Calculated properties

According to r²SCAN, the (110) surface plane of Rh₃Ni in Pmmm (t_film = 10.8 Å) has a γ_surf of 2.20 J/m².